Computed values

When tetragonal ZrGeSb (P4/nmm, no. 129) is calculated with r²SCAN+rVV10, the upshift of the highest-wavenumber Raman line at 1% compressive linear strain is 10.6 cm-1. When monoclinic Sc₂GeTe₄ (C2/m, no. 12) is calculated with r²SCAN+rVV10, the upshift of the highest-wavenumber Raman line at 1% compressive linear strain is 6.39 cm-1. When tetragonal GaGe₂Sb (I-42d, no. 122) is calculated with r²SCAN+rVV10, the upshift of the highest-wavenumber Raman line at 1% compressive linear strain is 12.4 cm-1. When AlGe2Sb (I-42d) is calculated with r²SCAN+rVV10, the upshift of the highest-wavenumber Raman line at 1% compressive linear strain is 13.8 cm-1.